At the HSE06 level, CoAg3Cu4 in P2/m (remark: doubtful: it includes the strain energy of another functional's geometry) shows a ΔHf of 0.13 eV atom⁻¹.
At the PBEsol level, Cs2NaP in P63/mmc shows a directionally averaged hole effective mass (harmonic mean) of 2.256 m₀, a polycrystalline shear modulus in the Voigt-Reuss-Hill approximation of 5.75 GPa, an aggregate Young's modulus Y (VRH) of 14.09 GPa, a second-order elastic constant C11 of 29.15 GPa and a second-order elastic constant C12 of 10.30 GPa.
At the PBEsol level, Sc5IrGa2 in I4/mmm (on the lattice of Ti5IrGa2) shows a bulk elastic modulus of 159 GPa.
Experimentally, unstrained SiC (α, P63mc) has a hole mass of 1 m_e (weighted average). According to LDA, silicon carbide in P3m1 (uniaxial [1-100] strain of -1%) has a directionally averaged hole effective mass (harmonic mean) of 0.658 m₀, a strain energy per atom of 1.559 meV/atom and a uniaxial stress (+ tensile, − compressive) of -4.833 GPa.
According to PBEsol, LaScPd2InGa in Cm has an atomic volume of 20.5 Å³ per atom.
According to GAM, C6Cl2N2S4 in P21/c (remark: doubtful) has a directionally averaged hole effective mass (harmonic mean) of 3.780 m₀.
At the PBEsol level, Sc4SnTe3 in Pm-3m (constrained to the Sc4GeTe3 lattice) shows a bulk elastic modulus of 85 GPa.
At the PBEsol+DMFT level, Au4MnGa in Cmmm shows a largest long-lived d-shell local moment in the paramagnetic state of 3.830 μ_B and a largest unscreened (instantaneous) d-shell local moment of 3.923 μ_B.
At the HISS level, Zr6CBi in R-3 shows a density of states N(E) averaged over approximately EF ± 0.2 eV of 0.295 states/eV per atom, a polycrystalline shear modulus in the Voigt-Reuss-Hill approximation of 66.71 GPa, an aggregate Young's modulus Y (VRH) of 168.6 GPa, a second-order elastic constant C11 of 209.7 GPa, a second-order elastic constant C12 of 69.06 GPa and a second-order elastic constant C13 of 75.56 GPa.
According to r2SCAN, Fe7Pd2 in P-3m1 has a density of states N(E) averaged over approximately EF ± 0.2 eV of 0.561 states/eV per atom, a spin polarization near the Fermi level of -57.16 % and a highest spin magnetic moment among all atomic sites of 3.176 μ_B.
At the PBEsol level, ordered Cd0.75Mg0.25Se in R3m shows an effective mass of electrons of 0.08 m₀.
According to HSEsol, Ca5B3O9F in Cm (+4.5% shear, axes [100] and [010]) has a calculated minimum direct band gap of 5.862 eV and a median energy of optical transitions of 12.20 eV.
At the r2SCAN level, In2Al5P4As3 in R3m shows an atomic volume of 22.9 Å³ per atom.
According to MVS, CaCd in Pnma has a calculated band gap Eg of 0.00 eV.
At the PBEsol level, La2HfRh4Ge3 in P-4m2 shows a density of states N(E) averaged over approximately EF ± 0.2 eV of 0.510 states/eV per atom.
According to HSE06, V4TiC5 in R-3m (biaxially strained by +1% in the (0001) plane) has a density of states N(E) averaged over approximately EF ± 0.2 eV of 0.227 states/eV per atom, a strain energy per atom of 4.091 meV/atom and a mean in-plane normal stress in the tension-positive convention of 7.157 GPa.